Calculated properties

compound; case; functional; vibrational zero-point energy [eV]
gaseous AlMe2(OH2)⁻; singlet, in loosely held pieces, anion of: aquadimethylaluminium; ωB97X-D3(BJ); 2.489
gaseous ZnCl(OAc)⁺; doublet, rearranged, cation of: (acetato)chlorozinc; ωB97X-D3(BJ); 1.384